Computed values

With Boltzmann equation in r2SCAN+rVV10, we obtain for HfGeTe3 (space group Pnma) a fractional contribution of intermode tunnelling to κ_ph at T = 300 K from the phonon Boltzmann equation in r2SCAN of 5.15 %, a highest-to-lowest directional ratio of lattice thermal conductivity κ_l at 300 K obtained by solving the BTE with r2SCAN force constants of 8.41, a lattice thermal conductivity along the least conductive direction at 300 K (BTE, r2SCAN) of 0.43 W/(m·K), a r2SCAN BTE mode-averaged phonon linewidth normalized by frequency at 300 K of 2.24 % and an average κ_L at 300 K (BTE, r2SCAN) of 1.50 W/(m·K).
With HSE06+D3, we obtain for CeSCl (space group Pbca, orthorhombic) a calculated smallest direct band-gap energy E_g,dir of 3.00 eV, a calculated density of 4.41 g/cm3 and a formation energy with respect to competing phases of 30 meV per atom. In experiments on CeSCl (Pbca), the density is 4.33 g/cm³ (orthorhombic, α-CeSI type, X-ray density, X-ray powder diffraction).
With r2SCAN+rVV10, we obtain for Fe₂Zn (space group I4/mmm, tetragonal) a volume of 12 Å³/atom.
Calculations on Sr3SiO (space group Pnma) with r2SCAN+rVV10 yield a modulus of rigidity of 37 GPa and a modulus of elasticity of 90 GPa.